RPBE on r2SCAN geometries predicts that Cu in solid solution in RuTi [#221] (chemical potentials bounded by the elemental phases or spontaneous vacancy formation, competing compounds not considered) (remark: the same calculation in r2SCAN missed its lab check; may not be converged with the cell's size; this route is in doubt) has an equilibrium E_a for Ti-vacancy-assisted diffusion from the ground-state site, Ru-rich of 4.74 eV and an equilibrium activation energy Q for diffusion via Ti vacancies in the Ti-rich limit, measured from its lowest-energy site of 7.86 eV.